Simulation summary

[optB86b-vdW on r²SCAN geometries] RuSi (space group Pm-3m), vacancy-mediated Ru self-diffusion, diffusion of a constituent element (remark: not checked against measurements; sensitive to the numerical settings; activation energies built on it missed their lab check): migration barrier (in all three dimensions) = 3.75 eV
[DFT-HSE06] α-CaF2, diffusion of interstitial Co, path: the lowest for long-range travel, charge +1 (remark: not checked against measurements): migration barrier = 1.70 eV, migration volume (positive if pressure raises the barrier) = 15.3 Å³
[PBEsol on r²SCAN geometries] TiTaN2 (space group I41/amd), Ga migration by the interstitial mechanism, an ordered alloy (remark: not checked against measurements): migration barrier (along [010]) = 1.34 eV, migration barrier (in all three dimensions) = 1.56 eV, solution energy at the highest saddle (against bulk Ga) = 10.91 eV, energy of the true interstitial above the lowest form, where it takes a host atom's site = 1.09 eV, migration barrier as a true interstitial, never resting on a host atom's site = 0.25 eV
[PBEsol on r²SCAN geometries] V2AlC (space group P63/mmc), Zn migration by the interstitial mechanism (remark: not checked against measurements): migration barrier (within the (001) plane) = 0.46 eV, upper bound on the migration barrier (in all three dimensions) = 7.05 eV, solution energy at the highest saddle (against bulk Zn) = 3.22 eV
[optB86b-vdW on r²SCAN geometries] IrO2 (space group P4_2/mnm), diffusion of interstitial Mo (remark: not checked against measurements): migration barrier (along [001]) = 0.49 eV, migration barrier (in all three dimensions) = 1.12 eV, solution energy at the highest saddle (against bulk Mo) = 2.89 eV
[PBEsol on r²SCAN geometries] Ni2Al3 (space group P-3m1), vacancy-mediated migration of Zr, replacing aluminum, with an aluminum-site vacancy as its partner (remark: not checked against measurements; an upper bound; activation energies built on it missed their lab check): migration barrier (within the (001) plane) = 1.46 eV, upper bound on the migration barrier (in all three dimensions) = 1.81 eV, top of the highest hop in which the guest moves (above the lowest guest-vacancy pair) = 0.51 eV
[DFT-r2SCAN] migration of Ta vacancies along the (11-21) twin boundary in TaN with the WC structure (remark: not checked against measurements): migration barrier (along [1-100]) = 2.39 eV, migration barrier (along [11-2-6]) = 2.39 eV, migration barrier in the easiest direction minus the bulk's = 0.34 eV, migration barrier in the easiest direction minus the bulk's, plus the segregation energy = -0.71 eV
[optB86b-vdW on r²SCAN geometries] MoSi2 (space group I4/mmm), vacancy-mediated migration of Sc, replacing molybdenum, with a molybdenum-site vacancy as its partner (remark: not checked against measurements; an upper bound; activation energies built on it missed their lab check): migration barrier (within the (001) plane) = 5.84 eV, upper bound on the migration barrier (in all three dimensions) = 8.36 eV, top of the highest hop in which the guest moves (above the lowest guest-vacancy pair) = 3.03 eV